At the PBEsol level, a (010) film of La2SnSe (about 12 Å thick (on the ordered crystal's own axes)) shows a lattice constant a of 4.378 Å, a lattice constant b of 4.453 Å, a mean distance to the nearest neighbour of 3.064 Å and a height between the outermost atoms of 9.335 Å.

At the r2SCAN level, Gd substituting for Ca in cubic CaSiO3 perovskite [Pm-3m] (1 in 8) shows a substitution energy of 2.29 eV.

According to optPBE-vdW, hexagonal SnZnYb [P6$_3$mc] (remark: doubtful) has a density of states within about 0.2 eV of the Fermi level of 0.134 states/eV per atom.

According to r2SCAN, monoclinic Na$_5$HClF$_3$ [Cm] has a hole mass (harmonic mean over directions) of 3.788 m_e and an energy of mixing from Na5HF4 and Na5HCl4 in the C2/m structure of 45.68 meV/atom.

According to PBEsol, RuCo2Rh3Al6 [Pmm2] has a volume of 12.5 Å³ per atom.

According to HISS, MgZr3N [Pmmm] has a density of states within about 0.4 eV of the Fermi level of 0.400 states/eV per atom.

At the r²SCAN+rVV10 level, orthorhombic MnHf$_3$N [Cmcm] shows an energy of formation of -0.82 eV per atom.

At the PBEsol level, a monoclinic americium(II) iodide(001) slab [P2$_1$/c] (15.2 Å film) shows an electron affinity of 2.81 eV.

According to vdW-DF2, a neutral vacancy on the Hf sublattice (V$_{\mathrm{Hf}}$) (next to 6 C) in monoclinic ZrHf$_6$C$_3$N$_4$ [C2/m] (42-atom cell, from the pure elements) (remark: doubtful: it includes the strain energy of another functional's geometry) has a defect formation energy of 6.60 eV.

At the DD-r²SCANH level, triclinic Na$_3$KH$_4$S$_4$ [P1] shows a calculated band gap of 6.01 eV.

According to r²SCAN+SOC, a monoclinic Nb$_2$Ta$_4$C$_5$(110) slab [C2/m] (4.5 Å film) has a density of states within about 0.2 eV of the Fermi level of 0.659 states/eV per atom.

According to BLYP, monoclinic CuSc$_5$Se$_5$S$_3$ [Cm] (remark: doubtful: it includes the strain energy of another functional's geometry) has an energy of formation of -1.64 eV per atom.

According to HSE06, a Pb-for-Ta substitution (Pb$_{\mathrm{Ta}}$) (site 2 of 2) in hexagonal Ta$_4$SrO$_{11}$ [P6$_3$22] (1 in 8) has a calculated widest gap near the Fermi level of 3.230 eV and a calculated gap between filled and empty levels of 0.000 eV.

At the PET-MAD-S 1.6 (machine-learned potential) level, a hexagonal AlCuLu(10$\bar{1}$0) slab [P$\bar{6}$2m] (18.1 Å film) shows a surface energy of 1.74 J/m².

According to r2SCAN, an In-for-Ir substitution (In$_{\mathrm{Ir}}$) (13-fold site) in tetragonal Ir$_3$Si [I4/mcm] (1 in 24) has a lattice constant a of 5.274 Å, a lattice constant c of 7.999 Å, a mean distance from the doped site to its 13 nearest neighbours of 2.795 Å and a change in volume per atom of 1.395 %.

At the optB88-vdW level, the (11-20) surface of PtAuAg2 [R-3m] (5.6 Å film) (remark: doubtful) shows a density of states within about 0.2 eV of the Fermi level of 0.529 states/eV per atom.